1. Cs₂PdHgCl₆(100) (No. 139), t_film = 3.7 Å: HSE06 E_vac − E_CBM 3.60 eV
2. CaO₂(001) (No. 71), t_film = 6.8 Å: HSEsol E_vac − E_CBM 0.99 eV